* C18H32O22Y2 (P-1): r²SCAN + SOC magnitude of the valence-band spin splitting 0.00 meV, α (VB spin splitting) 0.00 eV Å, SOC-induced conduction-band spin splitting 0.00 meV, conduction-band spin-splitting coefficient α 0.00 eV Å
* PdV2O6 (C2/c): r2SCAN first-order pressure coefficient of the electronic gap -61.3 meV/GPa, calculated hydrostatic deformation potential of the gap (dE_g/dlnV) 3.09 eV, calculated direct-gap volume deformation potential aV 3.09 eV, modulus of hydrostatic compression 50.5 GPa
* CsKRhCl6 (P312): HSE06 calculated minimum vertical gap between the valence and conduction bands 1.59 eV
* Cs2ZrI6 (Fm-3m): r²SCAN+rVV10 electron effective mass mn* (density of states) 5.0 m_e, effective density of states in the conduction band at 300 K 2.8e+20 per cm³, energy difference between the first and second conduction bands 0.00 eV, hole effective mass 1.1 m_e, density of states effective mass of holes 4.4 m_e, Nv at 300 K 2.3e+20 per cm³
* Cs2KCl3 (P-3m1): r²SCAN+rVV10 average volume per atom 37.4 Å³ per atom
* K2Ca2WO6 (C2/m): r2SCAN EFG Vzz (K) -3.90 ×10²¹ V/m², K quadrupolar asymmetry parameter ηQ 0.21, magnitude of the K quadrupole coupling constant 5.69 MHz, position of the highest-frequency peak in the potassium NQR spectrum 2.87 MHz, EFG Vzz (Ca) 3.15 ×10²¹ V/m², Ca quadrupolar asymmetry parameter ηQ 0.08
* Co6NiPt (C2/m): r2SCAN average volume per atom 11.4 Å³ per atom
* BaSrMgZn (P4mm): r2SCAN mean Bader atomic volume of barium 33.4 Å^3, mean Bader atomic volume of strontium 24.0 Å^3, mean Bader atomic volume of magnesium 44.1 Å^3, mean Bader atomic volume of zinc 38.8 Å^3